First-principles data

Within rSCAN, IrPtCu2Al8 [P422] (remark: doubtful: it includes the strain energy of another functional's geometry) is found to have a mixing enthalpy with respect to I422 PtCuAl4 and I422 IrCuAl4 of -1.971 meV per atom.